First-principles data

Zr₄NbCN₄ (R-3m), neutral niobium-on-zirconium antisite defect (Nb_{Zr}) (next to 6 N), 30-atom supercell, referenced to the pure elements / DFT-r2SCAN / formation energy 1.33 eV
CaRhGeSi₂ (I4mm), neutral vacancy on the germanium sublattice (V_{Ge}), 25-atom supercell, referenced to the pure elements / LAK (remark: doubtful: it includes the strain energy of another functional's geometry) / formation energy 1.36 eV
MgGaSnN₃ (Cc), neutral vacancy on the gallium sublattice (V_{Ga}), 36-atom supercell, referenced to the pure elements / DFT-r2SCAN / formation energy 7.61 eV
La₂YIn₃Te₆ (C2/m), neutral native tellurium interstitial (Teᵢ), 36-atom supercell, referenced to the pure elements / DFT-r2SCAN / formation energy 1.14 eV
TaNb₆C₃N₄ (Cm), neutral boron interstitial (Bᵢ), 42-atom supercell, referenced to the pure elements / PET-OMAD-S (machine-learned potential) / formation energy -1.69 eV
Ag₃Al₅ (P4mm), neutral vacancy on the aluminum sublattice (V_{Al}) (site 1 of 5), 32-site supercell, μ_Al at the Al-rich limit / DFT-HSE06 (remark: doubtful: it includes the strain energy of another functional's geometry) / formation energy 0.65 eV
SrCaGa4 (F-43m), neutral Sr vacancy, 48-atom cell, from the pure elements / SevenNet-0 (machine-learned potential) / formation energy 1.23 eV
Ge5Si7 (Pm), neutral Ge vacancy (site 2 of 5), 24-atom cell, Si-rich / DFT-HSE06 (remark: doubtful: it includes the strain energy of another functional's geometry) / formation energy 3.33 eV